DFT results

Compound & Space group & System & Functional & Remark & Result \\
\hline
AsMgNi(210) surface & Pnma, No. 62 & - & DFT (r2SCAN) & on (210), nearest to Ni & r2SCAN H2(g) dissociative chemisorption barrier 0.12 eV \\
In2NiTe24Zn21(010) surface & Pm, No. 6 & - & DFT (r2SCAN) & on the second side of (010), next to Ni and Zn & r2SCAN H2(g) dissociative chemisorption barrier 0.85 eV \\
CaKO4RbSn(100) surface & I-4, No. 82 & - & DFT (r2SCAN) & on (100), next to K, O and Rb & r2SCAN H2(g) dissociative chemisorption barrier 0.12 eV; r2SCAN H2* dissociation barrier 0.31 eV; TS energy for H2 bond scission calculated with the r2SCAN meta-GGA 0.12 eV \\
Pd6Ge2Te & P-62m & (0001) surface & DFT (r2SCAN) & on the Pd3Te2 side of (0001), with the saddle 0.07 eV below the gas & r2SCAN H2(g) dissociative chemisorption barrier 0 eV \\
Al4Cu9Sr(001) surface & I4/mcm, No. 140 & - & DFT (r2SCAN) & on (001), next to Cu & r2SCAN H2(g) dissociative chemisorption barrier 0.16 eV; r2SCAN H2* dissociation barrier 0.24 eV; TS energy for H2 bond scission calculated with the r2SCAN meta-GGA 0.16 eV; adsorption energy ΔE_ads of H2 dissociated into neighboring fragments, calculated with r2SCAN -0.76 eV \\
CuPd7S8(121) surface & P-4, No. 81 & - & DFT (r2SCAN) & on the second side of (121), next to Pd and S & r2SCAN H2(g) dissociative chemisorption barrier 0.05 eV; r2SCAN H2* dissociation barrier 0.49 eV; TS energy for H2 bond scission calculated with the r2SCAN meta-GGA 0.05 eV; adsorption energy ΔE_ads of H2 dissociated into neighboring fragments, calculated with r2SCAN -0.08 eV \\
half-Heusler MgNiSb(110) surface & F-43m, No. 216 & - & DFT (r2SCAN) & on (110), nearest to Ni & r2SCAN H2(g) dissociative chemisorption barrier 0.04 eV \\
In4Se3(010) surface & Pnnm, No. 58 & - & DFT (r2SCAN) & on (010), next to In & r2SCAN H2(g) dissociative chemisorption barrier 1.32 eV; adsorption energy ΔE_ads of H2 dissociated into neighboring fragments, calculated with r2SCAN 0.64 eV; TS energy for H2 bond scission calculated with the r2SCAN meta-GGA 1.32 eV \\
Co2N5Th3(001) surface & Immm, No. 71 & - & DFT (r2SCAN) & on (001), next to N and Th & r2SCAN H2(g) dissociative chemisorption barrier 0.23 eV; r2SCAN H2* dissociation barrier 0.31 eV; TS energy for H2 bond scission calculated with the r2SCAN meta-GGA 0.23 eV; adsorption energy ΔE_ads of H2 dissociated into neighboring fragments, calculated with r2SCAN -0.12 eV \\
As20OsRe8Si(100) surface & C2/m, No. 12 & - & DFT (r2SCAN) & on (100), with the saddle 0.29 eV below the gas & r2SCAN H2(g) dissociative chemisorption barrier 0 eV \\
CuInS2 & Pna21 & (010) surface & DFT (r2SCAN) & on (010), next to In and S & r2SCAN H2(g) dissociative chemisorption barrier 0.86 eV; r2SCAN H2* dissociation barrier 0.92 eV; TS energy for H2 bond scission calculated with the r2SCAN meta-GGA 0.86 eV; adsorption energy ΔE_ads of H2 dissociated into neighboring fragments, calculated with r2SCAN -0.01 eV \\
La6SnTe7 & P21 & (102) surface & DFT (r2SCAN) & on (102), with the saddle 0.10 eV below the gas & r2SCAN H2(g) dissociative chemisorption barrier 0 eV \\
ZrSi2-type Ge2Hf(131) surface & - & - & DFT (r2SCAN) & on (131), next to Ge and Hf & r2SCAN H2(g) dissociative chemisorption barrier 0.09 eV; r2SCAN H2* dissociation barrier 0.53 eV; TS energy for H2 bond scission calculated with the r2SCAN meta-GGA 0.09 eV; adsorption energy ΔE_ads of H2 dissociated into neighboring fragments, calculated with r2SCAN -0.20 eV \\
Ca7Nb2O12(01-12) surface & R32, No. 155 & - & DFT (r2SCAN) & on (01−12), with the saddle 0.11 eV below the gas & r2SCAN H2(g) dissociative chemisorption barrier 0 eV \\
cubic NNi4(100) surface & - & - & DFT (r2SCAN) & on the Ni side of (100), with the saddle 0.77 eV below the gas & r2SCAN H2(g) dissociative chemisorption barrier 0 eV \\
As15Ga17(110) surface & I-43m, No. 217 & - & DFT (r2SCAN) & on the Ga5As3 side of (110), next to As and Ga & r2SCAN H2(g) dissociative chemisorption barrier 0.56 eV; r2SCAN H2* dissociation barrier 0.64 eV; TS energy for H2 bond scission calculated with the r2SCAN meta-GGA 0.56 eV; adsorption energy ΔE_ads of H2 dissociated into neighboring fragments, calculated with r2SCAN 0.05 eV \\
Ni26Bi15S16 & Pm & (001) surface & DFT (r2SCAN) & on the Ni5S8 side of (001), nearest to Ni & r2SCAN H2(g) dissociative chemisorption barrier 0.14 eV; TS energy for H2 bond scission calculated with the r2SCAN meta-GGA 0.14 eV \\
KNOSi(010) surface & Cmce, No. 64 & - & DFT (r2SCAN) & on (010), next to K and N & r2SCAN H2(g) dissociative chemisorption barrier 0.17 eV; r2SCAN H2* dissociation barrier 0.26 eV; TS energy for H2 bond scission calculated with the r2SCAN meta-GGA 0.17 eV; adsorption energy ΔE_ads of H2 dissociated into neighboring fragments, calculated with r2SCAN 0.06 eV \\
Ba13O39W10(0001) surface & R-3m, No. 166 & - & DFT (r2SCAN) & on the second side of (0001), next to Ba and O & r2SCAN H2(g) dissociative chemisorption barrier 2.27 eV; TS energy for H2 bond scission calculated with the r2SCAN meta-GGA 2.27 eV \\
Ni2Cu2Zn3Sn & I-42d & (110) surface & DFT (r2SCAN) & on (110), nearest to Ni & r2SCAN H2(g) dissociative chemisorption barrier 0.09 eV \\
AsGaSTeZr2(001) surface & P-4m2, No. 115 & - & DFT (r2SCAN) & on (001), nearest to Te and Zr & r2SCAN H2(g) dissociative chemisorption barrier 2.03 eV; TS energy for H2 bond scission calculated with the r2SCAN meta-GGA 2.03 eV \\
ordered RhIn0.5Al0.5(110) surface & P4/mmm, No. 123 & - & DFT (r2SCAN) & on (110), with the saddle 0.61 eV below the gas & r2SCAN H2(g) dissociative chemisorption barrier 0 eV \\
ordered W4Cd0.5Zn0.5(001) surface & C2/m, No. 12 & - & DFT (r2SCAN) & on (001), next to Cd & r2SCAN H2(g) dissociative chemisorption barrier 1.96 eV; TS energy for H2 bond scission calculated with the r2SCAN meta-GGA 1.96 eV; adsorption energy ΔE_ads of H2 dissociated into neighboring fragments, calculated with r2SCAN 1.26 eV \\
TiPt2Cd & Pmma & (001) surface & DFT (r2SCAN) & on (001), next to Pt & r2SCAN H2(g) dissociative chemisorption barrier 0.45 eV; adsorption energy ΔE_ads of H2 dissociated into neighboring fragments, calculated with r2SCAN 0.27 eV; TS energy for H2 bond scission calculated with the r2SCAN meta-GGA 0.45 eV \\
Ba2TaN3 & C2/c & (010) surface & DFT (r2SCAN) & on (010), with the saddle 0.07 eV below the gas & r2SCAN H2(g) dissociative chemisorption barrier 0 eV \\
As33Ga38(10-10) surface & P31m, No. 157 & - & DFT (r2SCAN) & on the second side of (10−10), nearest to As and Ga & r2SCAN H2(g) dissociative chemisorption barrier 0.17 eV; TS energy for H2 bond scission calculated with the r2SCAN meta-GGA 0.17 eV \\
CaGe2Ni(131) surface & Cmcm, No. 63 & - & DFT (r2SCAN) & on (131), with the saddle 0.21 eV below the gas & r2SCAN H2(g) dissociative chemisorption barrier 0 eV \\
AlCoNiSi2(11-20) surface & P3m1, No. 156 & - & DFT (r2SCAN) & on (11−20), nearest to Co & r2SCAN H2(g) dissociative chemisorption barrier 0.12 eV \\
As8In2Pr9(10-119) surface & R-3m, No. 166 & - & DFT (r2SCAN) & on (1 0 −1 19), next to In and Pr & r2SCAN H2(g) dissociative chemisorption barrier 0.46 eV; TS energy for H2 bond scission calculated with the r2SCAN meta-GGA 0.46 eV; adsorption energy ΔE_ads of H2 dissociated into neighboring fragments, calculated with r2SCAN -0.31 eV \\
Hg3N4Nb3Ta6(0001) surface & P-31m, No. 162 & - & DFT (r2SCAN) & on (0001), nearest to Hg and Nb & r2SCAN H2(g) dissociative chemisorption barrier 1.22 eV; TS energy for H2 bond scission calculated with the r2SCAN meta-GGA 1.22 eV \\
Cd4Pt(110) surface & Im-3m, No. 229 & - & DFT (r2SCAN) & on (110), nearest to Pt & r2SCAN H2(g) dissociative chemisorption barrier 0.11 eV; TS energy for H2 bond scission calculated with the r2SCAN meta-GGA 0.11 eV \\
AsSiTa(001) surface & P4/nmm, No. 129 & - & DFT (r2SCAN) & on (001), next to As & r2SCAN H2(g) dissociative chemisorption barrier 1.22 eV; TS energy for H2 bond scission calculated with the r2SCAN meta-GGA 1.22 eV; adsorption energy ΔE_ads of H2 dissociated into neighboring fragments, calculated with r2SCAN 0.53 eV \\